DFT results

| crystal | system | method | shortest bond from adsorbate O to surface Cu [Å] |
|---|---|---|---|
| HCOOH(ads) on clean Cu(100) | associative (non-dissociative) adsorption at 0.99 nm⁻² | vdW-DF2 | 2.30 |